CH2CHC on Rh(111) was studied in optB88-vdW//rev-vdW-DF2 (remark: the same calculation in rev-vdW-DF2 missed its lab check), where its formation energy with CH4(g) and H2(g) as reference states equals 2.64 eV.
Ta(HBr)(NH2)Br2* on the N-terminated ε-TaN(10-11) surface was studied in r2SCAN+rVV10//rev-vdW-DF2 (remark: the same calculation in rev-vdW-DF2 missed its lab check; some starts fell apart, so it may be short-lived), where its formation energy relative to Ta(s), HBr(g), NH3(g) and H2(g) equals -6.10 eV.
Within r2SCAN+rVV10//rev-vdW-DF2, adsorbed atomic B on Al-terminated RuAl(100) (remark: the same calculation in rev-vdW-DF2 missed its lab check) is found to have a formation energy with BH3(g) and H2(g) as reference states of 0.92 eV.
cyclo-BBB adsorbed on Ir(211) was studied in r2SCAN+rVV10//rev-vdW-DF2 (remark: the same calculation in rev-vdW-DF2 missed its lab check; some starts fell apart, so it may be short-lived), where its formation energy with BH3(g) and H2(g) as reference states equals -4.17 eV.
Within DFT (r2SCAN), O vacancy close to the Si(001)/Al2O3 interface (4.3 Å into the amorphous Al2O3 from interface 1, the upper (001) face of Si against Al2O3, at a site bonded to 3 Al, Fermi level at the VBM of Si, against O2 molecules) (remark: one site in one model; includes a wider rearrangement of the stack; an unsure charge correction; not checked against measurements) is found to have an E_form(q = +1) of 5.92 eV.
SiCl3_ad on the Si termination of tetragonal MoSi2(112) already bearing F adatoms at an areal density of 16.9 nm⁻² (surface cell area 1.24 nm²) was studied in rev-vdW-DF2 (remark: this method missed its lab check on clean surfaces; the surface itself rearranges; the layer rearranges into a higher form than its reference, and a lower one may exist; may include a further rebuilding of the surface), where its formation energy referenced to gas-phase HCl, SiH4 and H2 equals -1.60 eV.
CH3CH2CH adsorbed on Ru(0001) was studied in optB88-vdW//rev-vdW-DF2 (remark: the same calculation in rev-vdW-DF2 missed its lab check), where its formation energy with CH4(g) and H2(g) as reference states equals 1.50 eV.
Al(Me-amd) adsorbed on Co(0001) (Me-amd: N,N'-dimethylacetamidinate) was studied in RPBE//rev-vdW-DF2 (remark: the same calculation in rev-vdW-DF2 missed its lab check), where its formation energy relative to Al(s), CH4(g), NH3(g) and H2(g) equals 3.65 eV.
Mo(NH2)(HI)I adsorbed on the Mo/N-terminated (001) surface of β-Mo2N was studied in r2SCAN+rVV10//rev-vdW-DF2 (remark: the same calculation in rev-vdW-DF2 missed its lab check; some starts fell apart, so it may be short-lived), where its formation energy relative to Mo(s), HI(g), NH3(g) and H2(g) equals -3.32 eV.
CH2C(N)CHO on Cu(111) was studied in optB88-vdW//rev-vdW-DF2 (remark: the same calculation in rev-vdW-DF2 missed its lab check), where its formation energy referenced to gas-phase CH4, NH3, H2O and H2 equals 4.88 eV.
Within hybrid DFT (HSE06), a single N-for-O substitution in an amorphous oxide with cation composition In:Ga:Zn = 10:1:1 (site: O, original bonds: In 2.09/2.15/2.26/2.42 Å, Fermi level: CBM, reference states: ½N2 and ½O2) (remark: a learned potential made the glass; not checked against measurements, and a related check on crystals missed; one site in one model; includes a lasting rearrangement of the glass) is found to have an E_form, charge state +1 of 4.78 eV.
Within optB88-vdW//rev-vdW-DF2, Ru(tmm) adsorbed on Ru/Si-terminated CsCl-type RuSi(110) (tmm: trimethylenemethane) (remark: the same calculation in rev-vdW-DF2 missed its lab check) is found to have a formation energy E_f with respect to solid ruthenium and gaseous CH4 and H2 of 4.41 eV.
CH2CCHC(CH2)O adsorbed on Sc/Si-terminated ScSi(010) (axes c < a < b) was studied in rev-vdW-DF2 (remark: this method missed its lab check), where its formation energy referenced to gas-phase CH4, H2O and H2 equals 4.03 eV.
atomic Mo bound to the carbon-modified Mo(110) surface (7.1 C adatoms per nm²) (surface cell area 1.12 nm²) was studied in RPBE//rev-vdW-DF2 (remark: the same calculation in rev-vdW-DF2 missed its lab check on clean surfaces; the surface itself rearranges; the layer rearranges into a lower form than its reference; the layer has a lower arrangement that the search missed; the search may have missed a lower arrangement of the layer; may include a further rebuilding of the surface), where its E_form relative to bulk Mo equals -0.35 eV and its change in adsorption energy relative to the clean surface (positive = weaker binding) equals -1.34 eV.
Within r2SCAN+rVV10//rev-vdW-DF2, CF2C(O)CC(CF3)O adsorbed on θ-CuAl2(001) with Al termination (remark: the same calculation in rev-vdW-DF2 missed its lab check) is found to have a formation energy referenced to gas-phase H2O, CH4, HF and H2 of 8.23 eV.
Within rev-vdW-DF2, CH3C(O)CHCC adsorbed on Si-terminated CoSi2(111) (remark: this method missed its lab check; the surface itself rearranges) is found to have a formation energy referenced to gas-phase CH4, H2O and H2 of 5.64 eV.